Computed values

surface reaction between Al(CH$_{3}$)$_{2}$* and MoOCl$_{4}$* giving Al(CH$_{3}$)$_{2}$Cl* and MoOCl$_{3}$* on molybdenum (110)
functional: harmonic transition-state theory on RPBE//rev-vdW-DF2
remark: the path may rise further; only an estimate, as no saddle converged; further bonds break past the saddle
log10 of the forward rate constant in site⁻¹ s⁻¹ at 200 °C and unit coverages: 5.1
log10 of the forward rate constant in site⁻¹ s⁻¹ at 300 °C and unit coverages: 6.3
log10 of the forward rate constant in site⁻¹ s⁻¹ at 400 °C and unit coverages: 7.2
log10(k$_{rev}$/s⁻¹) at 300 °C, per site at unit coverages: 4.1

splitting of surface-bound Si$_{2}$H$_{6}$ into 2 surface-bound SiH$_{3}$ fragments on ruthenium(0001) with a pre-existing silicon coverage of 11.8 atoms per nm², cell cross-section 1.02 nm^2
functional: harmonic transition-state theory on optB88-vdW//rev-vdW-DF2
remark: the same calculation in rev-vdW-DF2 missed its lab check on clean surfaces' barriers; the layer has a lower arrangement that the search missed; a lower path, on which other bonds change too, may exist
log10 of the forward rate coefficient in s⁻¹ at 200 °C: 3.0
log10 of the forward rate coefficient in s⁻¹ at 300 °C: 4.5
log10 of the forward rate coefficient in s⁻¹ at 400 °C: 5.5
log10 γ at 300 °C, γ = reaction probability per gas-surface collision: -7.0